Q: What does DFT-PBEsol give for the (001) surface of AgReO4 (space group I41/a) (11.6 Å film)?
A: The electron affinity (EA) is 5.26 eV.

Q: What does DFT (LDA) give for a sheet of alpha-SnO (space group P4/nmm) (3 layers)?
A: The electron affinity (EA) is 4.05 eV.
In experiments on SnO (P4/nmm), the electron affinity is 3.8 eV (printed film about 4 nm thick, UPS).